DFT (PBEsol) predicts that gamma-Nb4N3 (-1.2% equibiaxial strain in (001)) has a calculated band gap Eg of 0.00 eV. In experiments on unstrained NbN0.75 (alloy), the band gap is 0 eV (metallic, no gap).